{"compound": "gamma-brass Au₅Zn₈", "system": "element: Au", "method": "r2SCAN", "ΔEQ(¹⁹⁷Au) [mm/s]": 1.78}